PrMg5 [No. 191] by r²SCAN → clean-limit coherence length (r2SCAN) 708 nm, λL (clean limit, r2SCAN) 57 nm, λ⟨ω²⟩ (r2SCAN) 132 meV², ω_log (r2SCAN) 12.0 meV